Simulation summary

Nb$_{2}$CN [C2/m, No. 12], (100) surface plane, t$_{film}$ = 6.7 Å; GGA-PBE; workfunction: 3.38 eV
HfSeTe [P3m1, No. 156], two-dimensional crystal, 3 monolayers; vdW-DF-cx (remark: doubtful); workfunction: 4.98 eV
Mg$_{2}$Li [P6$_{3}$/mmc, No. 194], (0001) surface plane, t$_{film}$ = 7.6 Å; PBE+D3(BJ); workfunction: 3.83 eV
Mn$_{3}$Ge [Pm$\bar{3}$m, No. 221], (111) surface plane, t$_{film}$ = 8.3 Å; WC; workfunction: 4.41 eV
FePt [R$\bar{3}$m, No. 166], (10$\bar{1}$0) surface plane, t$_{film}$ = 3.9 Å; GGA-PBEsol; workfunction: 4.95 eV
MoN [P6$_{3}$/mmc, No. 194], (10$\bar{1}$0) surface plane, t$_{film}$ = 7.4 Å; GGA-PBE; workfunction: 4.72 eV; vs expt.: MoN (phase not stated): work function = 5.33 eV (capacitor top electrode material)
ZrSnS2Se2 [Pm], sheet, 2 layers; LDA (remark: doubtful); workfunction: 6.15 eV
Ta [Pm-3n], (001) surface, 5.9 Å film; PBE+rVV10L; workfunction: 3.69 eV; vs expt.: Ta (Im-3m): work function = 4.15 eV (single crystal, (001) face)
WNbS$_{4}$ [Cm, No. 8], two-dimensional crystal, 1L; PBE+D3(BJ); workfunction: 5.84 eV
Ni2GeSi [Pmc21], (010) surface, 11.2 Å film; GGA-PBE; workfunction: 4.39 eV
TaSi$_{2}$, (001)-oriented slab, about 9 Å thick, with hafnium in place of the outermost tantalum; revPBE; workfunction: 3.54 eV
ordered InSe$_{0.5}$S$_{0.5}$, Sb$_{S}$ center in a sheet, 25% Sb doping; vdW-DF-cx; workfunction: 5.63 eV
PtTaHfSe$_{6}$, As$_{Se}$ center (next to 1 Hf and 2 Ta) in a sheet, 1 out of 18; r²SCAN; workfunction: 4.65 eV
TiS$_{2}$, two-dimensional crystal; GGA-PBE; workfunction: 5.69 eV
ordered PtGe$_{0.5}$Si$_{0.5}$ [P2$_{1}$/m, No. 11], (010) surface plane, t$_{film}$ = 3.6 Å; GGA-PBEsol; workfunction: 4.89 eV
ordered W$_{0.5}$Mo$_{0.5}$N [P3m1, No. 156], (11$\bar{2}$0) surface plane, t$_{film}$ = 7.3 Å; GGA-PBE; workfunction: 3.91 eV
WNbCN [Cm, No. 8], (010) surface plane, t$_{film}$ = 8.7 Å; LDA; workfunction: 4.53 eV
Fe$_{4}$S$_{2}$TeSe, two-dimensional crystal; GGA-PBE (remark: doubtful); workfunction: 4.83 eV
Cu [Fm$\bar{3}$m, No. 225], (001) surface plane, t$_{film}$ = 14.3 Å; GGA-PBEsol; workfunction: 4.66 eV; vs expt.: work function = 4.6 eV (single crystal, (001) face)
ordered Zr$_{0.5}$Ti$_{0.5}$Si, (100)-oriented slab, roughly 8 angstroms thick, using the ordered phase's crystallographic axes, outermost titanium atoms replaced by tantalum; GGA-PBE; workfunction: 3.87 eV
RhGe [Pnma], (001) surface, 9.7 Å film; PW91; workfunction: 4.37 eV
WNbS$_{2}$TeSe, two-dimensional crystal; r²SCAN; workfunction: 5.82 eV
CuCoSi$_{4}$ [R$\bar{3}$m, No. 166], (11$\bar{2}$0) surface plane, t$_{film}$ = 3.9 Å; BLYP; workfunction: 4.01 eV
RhLaSi$_{3}$ [I4mm, No. 107], (100) surface plane, t$_{film}$ = 6.4 Å; optB88-vdW; workfunction: 4.10 eV
orthorhombic NiGe, (100) surface plane, t$_{film}$ = 8.1 Å; GGA-PBE; workfunction: 4.60 eV
HgSn3 [P63/mmc], (0001) surface, 11.0 Å film; GGA-PBEsol; workfunction: 4.27 eV
Zr$_{2}$HfN$_{3}$ [P$\bar{3}$m1, No. 164], (10$\bar{1}$0) surface plane, t$_{film}$ = 8.4 Å; GGA-PBE; workfunction: 3.77 eV
GaS, neutral Ga$_{S}$ center in a sheet, 36 atoms/cell; GGA-PBE (remark: doubtful); workfunction: 5.02 eV
PtNiGeSi [P21/m], (010) surface, 3.6 Å film; GGA-PBEsol; workfunction: 4.58 eV
PtTe [R$\bar{3}$m, No. 166], (11$\bar{2}$0) surface plane, t$_{film}$ = 7.9 Å; GGA-PBE; workfunction: 4.79 eV
WMoSe2Te2 [Pmn21], sheet, 2 layers; LDA (remark: doubtful); workfunction: 4.60 eV
MoWGe$_{2}$Si$_{2}$ [Cmmm, No. 65], (010) surface plane, t$_{film}$ = 4.0 Å; GGA-PBE; workfunction: 4.48 eV